Computed values

Within r2SCAN, tetragonal Ba2LaRh(100) (space group P4/nmm) (6.1 Å slab) is found to have a mean NN distance of 3.046 Å, a distance between the top and bottom atomic planes of the slab of 4.832 Å and a smallest interatomic separation of 2.498 Å.